DFT results

With DFT (PBEsol), we obtain for a Pd-on-Pt substitution (site 2 of 3) in Cu₄Pt₅Mo (P4/mmm, #123) (10% Pd) an average DOS within approximately ±0.4 eV of the Fermi level of 0.882 states/eV per atom.
Calculations on a neutral Zn vacancy (site 2 of 2) in TiVZn6 (P-6m2) (24-atom cell) with r²SCAN+D3(BJ) yield an average DOS within approximately ±0.4 eV of the Fermi level of 0.585 states/eV per atom, a spin polarization near the Fermi level of 17.42 %, a net spin magnetisation per cell of 5.769 μB and a largest local spin magnetic moment μ_spin of 2.259 μB.